Calculated properties

| formula | theory | result |
|---|---|---|
| HO–Si–NH–Si–NH2 surface dimer under −2% strain | PBE | destabilization energy from strain and crowding 0.11 eV per dimer |
| NC–Si–Si(NH)–CH3 surface dimer under −2% strain | PBE | destabilization energy from strain and crowding 1.25 eV per dimer; ionization energy 5.49 eV |
| surface of H–Si–NH–Si–Cl dimers strained by +1% | PBE | destabilization energy from strain and crowding 0.09 eV per dimer; ionization energy 4.58 eV |
| F–Si–Si–Br surface dimer under +1% strain | PBE | destabilization energy from strain and crowding 0.17 eV per dimer; ionization energy 5.76 eV |
| HO–Si(NH)–O–Si–CH3 dimers at +1.5% strain | PBE | destabilization energy from strain and crowding 0.66 eV per dimer; ionization energy 3.87 eV |
| HO–Si–CH2–Si–F dimer under +1.5% strain | PBE | destabilization energy from strain and crowding -0.05 eV per dimer; ionization energy 5.22 eV |
| HO–Si–CH2–Si–PH2 dimers | PBE | destabilization energy from strain and crowding 0.58 eV per dimer |
| NC–Si(NH)–O–Si–H dimers at +0.5% strain | PBE | destabilization energy from strain and crowding 1.06 eV per dimer; ionization energy 6.77 eV |
| Cl–Si–Si(O)–Cl dimers | PBE | destabilization energy from strain and crowding 1.06 eV per dimer; ionization energy 5.71 eV |
| oxygen-bridged dimer NC–Si(O)–O–Si–H on a surface strained by +1% | PBE | destabilization energy from strain and crowding 0.90 eV per dimer; ionization energy 7.02 eV |
| H–Si–S–Si–OCH3 dimer configuration under +2% strain | PBE | destabilization energy from strain and crowding 0.04 eV per dimer; ionization energy 4.32 eV |
| Cl–Si(O)–Si–Cl dimers | PBE | destabilization energy from strain and crowding 1.06 eV per dimer; ionization energy 5.71 eV |
| NC–Si–S–Si–F dimer structure strained by +2% | PBE | destabilization energy from strain and crowding 0.58 eV per dimer |
| silicon dimer capped by HO (left) and Cl (right) | PBE | destabilization energy from strain and crowding 0.06 eV per dimer; ionization energy 5.03 eV |
| oxygen-bridged dimer H3CO–Si(O)(O)–O–Si–Br on a surface strained by +1% | PBE | destabilization energy from strain and crowding 0.43 eV per dimer |
| H–Si(O)(O)–O–Si–F dimers at +0.5% strain | PBE | destabilization energy from strain and crowding 0.29 eV per dimer; ionization energy 5.31 eV |